At the HSE06+D3(BJ) level, a neutral Se interstitial in Mo4SSe6Te in P3m1 (48-atom cell) (remark: doubtful: the cells may differ in a second way, such as a distortion that only some of them made, so their differences needn't come from the stated change) shows a theoretical widest band gap in the vicinity of the Fermi level of 0.359 eV and a theoretical energy gap between occupied and unoccupied states of 0.359 eV.
According to GGA-PBEsol, Na2H4AlO4Cl in P4/nmm, tetragonal has a theoretical widest band gap in the vicinity of the Fermi level of 4.493 eV and a theoretical energy gap between occupied and unoccupied states of 4.493 eV.
At the vdW-DF-cx+U level, a Sb_Zn center in BeZnS2 in Pna21, orthorhombic (substituted fraction x = 1/8) (remark: doubtful) shows a theoretical widest band gap in the vicinity of the Fermi level of 0.863 eV.
According to HSE, M'-type GdTaO4 has a theoretical widest band gap in the vicinity of the Fermi level of 5.613 eV, a theoretical energy gap between occupied and unoccupied states of 5.613 eV and a largest atomic spin magnetic moment of 6.843 Bohr magnetons.